{"formula": "MoTaTe2Se2", "case": "two-dimensional (2D) nanosheet", "xc": "PBEsol+SOC", "remark": "doubtful: it includes the strain energy of another functional's geometry", "ΔE_mix vs. isostructural 2D TaMoTe4 and 2D TaMoSe4 [meV/atom]": -0.079}